| Crystal | Case | Theory | Net spin on all the Pt atoms [electrons] | Net spin on all the Si atoms [electrons] | Net spin on all the Te atoms [electrons] |
|---|---|---|---|---|---|
| Si | (Te_Si–Pt_Si) defect complex, charge +1, spin 1/2, about Cs symmetry | r2SCAN on HSE06 geometries | 0.21 | 0.78 | 0.01 |